First-principles data

With r²SCAN+D4, we obtain for cubic CuBC$_{4}$N$_{4}$ (copper(I) tetracyanoborate) (space group P$\bar{4}$3m) (under biaxial strain of -0.8% in the (001) plane) a mean atomic volume of 15.5 Å3/atom. Calculations on LaAgCdP2 (space group P3m1) with GGA-PBEsol yield a lowest zone-center optical phonon frequency (negative if imaginary) of 71.77 1/cm. With r²SCAN, we obtain for rhombohedral MgCd$_{2}$WO$_{6}$ (space group R3) (P = 7.5 GPa) a lowest zone-center optical phonon frequency (negative if imaginary) of 28.53 1/cm, an average ε$_{∞}$ of 4.954, a long-wavelength index of refraction (isotropic average) of 2.226 and a birefringence (n$_{e}$ − n$_{o}$) of -0.033. With r²SCAN, we obtain for AcGaF6 (space group R-3m) (at 8 GPa) (remark: without LO-TO splitting) a highest phonon wavenumber at q = 0 (without LO–TO splitting) of 629 1/cm. With HISS, we obtain for monoclinic Rb$_{2}$SnZn$_{2}$Te$_{4}$ (space group C2/m) a calculated bandgap of 1.13 eV. With WC, we obtain for monoclinic Lu$_{2}$ScZrP$_{4}$ (space group P2/m) an electronic DOS in a window of about ±0.2 eV centered on the Fermi energy of 0.223 states/eV per atom. Calculations on tetragonal TaTi$_{2}$W$_{3}$ (space group P4/mmm) with r²SCAN yield a volumetric mass density of 14.15 g/cm^3, an average distance from each atom to its closest neighbor of 2.756 Å, an a-axis length of 3.192 Å, a lattice parameter c of 9.539 Å and a mean Ti-site bond distance (CN = 8) of 2.754 Å. Calculations on Mo2RuIr5Al4 (space group I4/mmm) (+0.8% uniaxial strain along [100]) with HSE yield a calculated bandgap of 0.00 eV.